Calculated properties

r2SCAN predicts that C_O defect near the interface between amorphous SiO$_{2}$ and the amorphous InGaZnO$_{4}$ beneath it (2.5 Å into the amorphous InGaZnO4 from interface 2) (remark: one site in one model; a metastable level in HSE06; the glass itself may hold the carrier; includes a wider rearrangement of the stack; an unsure charge correction; the same calculation in HSE06 missed its lab check) has an E$_{t}$ − E$_{v}$ (+5/+4), a-InGaZnO$_{4}$ of 0.00 eV.